DFT results

According to r²SCAN, the (101̄0) surface plane of NiAs-type NiSb (13.6 Å thick) (remark: doubtful: it includes the strain energy of another functional's geometry) has a surface energy per unit area of 0.89 J/m2.
At the SevenNet-l3i5 (machine-learned potential) level, the (010) surface of Nb2WVO8 (Cmm2) (6.8 Å film) (remark: not the ground state) shows a surface energy per unit area of 0.56 J/m2.
According to optB88-vdW, the (110) surface plane of TiNbRu₂ (Fm3̄m, no. 225) (6.6 Å thick) (remark: doubtful: it includes the strain energy of another functional's geometry) has a surface energy per unit area of 2.37 J/m2.
According to r²SCAN, the (110) surface plane of L10 CuNi (P4/mmm, no. 123) (15.7 Å thick) has a surface energy per unit area of 2.20 J/m2.
According to PET-MAD-S 1.6 (machine-learned potential), the (110) surface plane of GaSnTe₂ (P4/mmm, no. 123) (6.1 Å thick) has a surface energy per unit area of 0.16 J/m2.
According to PET-OMAD-S (machine-learned potential), the (001) surface plane of anti-rutile Ti₂N (4.5 Å thick) has a surface energy per unit area of 2.74 J/m2.
At the revPBE level, the (101̄0) surface plane of MoCrC₂ (P3̄m1, no. 164) (9.7 Å thick) (remark: doubtful: it includes the strain energy of another functional's geometry) shows a surface energy per unit area of 1.97 J/m2.
At the PET-OMat-S (machine-learned potential) level, the (100) surface of rutile VO2 (P42/mnm) (11.5 Å film) shows a surface energy per unit area of 1.03 J/m2.
According to MACE-MPA-0 (machine-learned potential), the (110) surface plane of Fe₂CoNi (Pmmm, no. 47) (6.2 Å thick) has a surface energy per unit area of 2.03 J/m2.
According to PBEsol, the (11-20) surface of MgCdTe2 (R3m) (7.0 Å film) has a surface energy per unit area of 0.37 J/m2.
According to PBE+D3, the (110) surface plane of AlSb (13.1 Å thick) (remark: doubtful: it includes the strain energy of another functional's geometry) has a surface energy per unit area of 0.74 J/m2.
According to MS2, the (010) surface plane of GaAlAs₂ (Cm, no. 8) (4.0 Å thick) (remark: doubtful: it includes the strain energy of another functional's geometry) has a surface energy per unit area of 0.65 J/m2.
At the PBE level, the (112̄0) surface plane of hexagonal perovskite CsMgCl₃ (7.4 Å thick) shows a surface energy per unit area of 0.13 J/m2.
At the PBE+D3(BJ) level, the (11-20) surface of Cd3S2Se (P3m1) (8.5 Å film) (remark: doubtful: it includes the strain energy of another functional's geometry) shows a surface energy per unit area of 0.48 J/m2.
At the PBEsol level, the (100) surface of PtNiGeSi (Pmn21) (5.3 Å film) shows a surface energy per unit area of 1.61 J/m2.
According to RPBE+D3, the (112̄0) surface plane of wurtzite AlAs (8.0 Å thick) (remark: doubtful: it includes the strain energy of another functional's geometry) has a surface energy per unit area of 0.80 J/m2.
At the LDA level, the (112̄0) surface plane of wurtzite InSb (P6₃mc, no. 186) (4.6 Å thick) (remark: doubtful: it includes the strain energy of another functional's geometry) shows a surface energy per unit area of 0.42 J/m2.
At the PET-OMat-S (machine-learned potential) level, the (112̄0) surface plane of InGaPAs (R3m, no. 160) (12.4 Å thick) shows a surface energy per unit area of 0.55 J/m2.
According to PET-OMAD-S (machine-learned potential), the (100) surface plane of HfVSi (P4/nmm, no. 129) (7.2 Å thick) has a surface energy per unit area of 2.62 J/m2.
According to PBE, the (001) surface plane of rock-salt ScN (13.4 Å thick) (remark: doubtful: it includes the strain energy of another functional's geometry) has a surface energy per unit area of 1.14 J/m2.
At the PBE level, the (110) surface plane of EuSrO₂ (P4/mmm, no. 123) (5.1 Å thick) shows a surface energy per unit area of 0.43 J/m2.
According to MEAM (force field), the (001) surface plane of Ti (Fm3̄m, no. 225) (12.3 Å thick) has a surface energy per unit area of 2.17 J/m2. In experiments on Ti (P63/mmc), the mean surface energy is 1.7 J/m².
At the PBE level, the (110) surface plane of rock-salt NbC (Fm3̄m, no. 225) (9.4 Å thick) (remark: doubtful: it includes the strain energy of another functional's geometry) shows a surface energy per unit area of 2.96 J/m2. When NbC (Fm-3m) is measured, the mean surface energy is 2.35 J/m².
At the r²SCAN level, the (100) surface plane of TaVN₂ (Imm2, no. 44) (8.5 Å thick) (remark: doubtful: it includes the strain energy of another functional's geometry) shows a surface energy per unit area of 3.45 J/m2.
At the PET-OMat-S (machine-learned potential) level, the (100) surface of Ni2InSb (Pmn21) (7.6 Å film) shows a surface energy per unit area of 1.04 J/m2.
At the PET-OMat-S (machine-learned potential) level, the (010) surface plane of TiMo₂ (Fmmm, no. 69) (6.9 Å thick) shows a surface energy per unit area of 2.39 J/m2.
At the r²SCAN level, the (010) surface plane of HfPtSi₂ (Pmn2₁, no. 31) (5.7 Å thick) (remark: doubtful: it includes the strain energy of another functional's geometry) shows a surface energy per unit area of 1.48 J/m2.
According to vdW-DF-cx, the (100) surface plane of CoCu (C2/m, no. 12) (16.2 Å thick) (remark: doubtful: it includes the strain energy of another functional's geometry) has a surface energy per unit area of 2.44 J/m2.
At the PET-MAD-S 1.6 (machine-learned potential) level, the (110) surface plane of TiTaSi₄ (C2/m, no. 12) (3.4 Å thick) shows a surface energy per unit area of 2.14 J/m2.
At the PBEsol level, the (101̄0) surface plane of HfMoP (P6̄2m, no. 189) (5.9 Å thick) shows a surface energy per unit area of 2.51 J/m2.
At the r²SCAN level, the (100) surface plane of TiNiSi₂ (Pmn2₁, no. 31) (5.7 Å thick) (remark: doubtful: it includes the strain energy of another functional's geometry) shows a surface energy per unit area of 1.55 J/m2.
At the rSCAN level, the (11-20) surface of CaGa2Sb2 (R-3m) (6.5 Å film) (remark: doubtful: it includes the strain energy of another functional's geometry) shows a surface energy per unit area of 0.69 J/m2.